Computed values

Formula & Case & Method & Remark & Result \\
\hline
OH-terminated amorphous SiO$_{2}$ (4.1 OH nm⁻²) & band of the C-C stretch of CH3 bonded to C (mixed with the wag of CH2 bonded to C and Si; one mode per cell) at the reacting site after the step O-H* + Si(nPr)Cl3 → O-Si(nPr)Cl2* + HCl, computational cell 1.5 nm² in area & GGA-PBEsol & such values missed their lab check in r2SCAN+rVV10; one small patch, and a learned potential made the glass; the product may have lower forms & harmonic wavenumber 1033 cm-1 \\
H–Si(100)(2×1) with one Si–H bond per dimer atom & band of the rock of CH3 bonded to N (mixed with the rock of CH3 bonded to C; the lower in wavenumber of 2 such; 5 modes per cell) at the reacting site after the step Si-H* + Hf(NEtMe)4 → Si-Hf(NEtMe)3* + HNEtMe, computational cell 1.2 nm² in area & rev-vdW-DF2 & the product may have lower forms & harmonic wavenumber (intensity-weighted mean) 1082 cm-1 \\